Simulation summary

Task: estimate the GGA-PBEsol result for a nanosheet of ordered Sn$_{0.5}$Ge$_{0.5}$Se$_{1.25}$S$_{0.75}$.
Answer: mixing enthalpy ΔH$_{mix}$ with respect to SnGeSe$_4$ and SnGeS$_4$ in the same 2D structure -0.233 meV/atom

Task: estimate the LAK result for a nanosheet of ordered Sn$_{0.5}$Ge$_{0.5}$Se$_{0.25}$S$_{1.75}$ (remark: doubtful: it includes the strain energy of another functional's geometry).
Answer: mixing enthalpy ΔH$_{mix}$ with respect to SnGeSe$_4$ and SnGeS$_4$ in the same 2D structure 0.479 meV/atom